First-principles data

ordered Hg0.5Zn0.5S [R3m, no. 160], neutral sulfur monovacancy (V_S) (next to 1 Hg and 3 Zn), relative to the pure elements, supercell of 28 atoms by r2SCAN meta-GGA (remark: doubtful: two programs disagree under PBEsol) => defect formation energy 2.05 eV
zinc-blende aluminum monophosphide [F-43m, no. 216], substitutional chlorine on the phosphorus site (Cl_P), substituted fraction x = 1/27 by HSE06 hybrid DFT => calculated occupied-unoccupied gap 0.239 eV